First-principles data

When C2H5NO2 in P21, #4 (under an applied pressure of 4 GPa) is calculated with r²SCAN+D3(BJ), the enthalpy with the P31 phase taken as zero is -0.490 meV atom⁻¹.